With a study of an altermagnet's splitting in HSE06 (with r2SCAN's k-mesh correction), we obtain for La2CuRuO6 in P2_1/m (remark: from a coarse k-mesh) an average altermagnetic splitting ⟨ΔE⟩ from HSE06 of 0.011 eV.